Computed values

When the Se$_\text{Sn}^{0}$ defect in C2 Sc4 Se1 Sn1 (P$\bar{6}$m2) (supercell size: 32 atoms) is calculated with r2SCAN+SOC, the density of states within about 0.4 eV of the Fermi level is 0.193 states/eV per atom.
We ran PET-MAD-S 1.6 (machine-learned potential) on the Cr1 K1 Li1 O4(100) surface (I$\bar{4}$) (d$_{slab}$ = 8.3 Å) and found that its surface energy is 0.3 J/m².
We ran r2SCAN+rVV10 on Hg1 P2 Sr2 (Cmc2$_1$) and found that its formation energy is -1.0 eV per atom.
When a film, in (001) orientation, of Ag2 Pd3 Pt1 (~8 Å thick, indexed on the ordered crystal's axes, outermost Ag replaced by Cu) is calculated with PBEsol, the work function is 5.1 eV.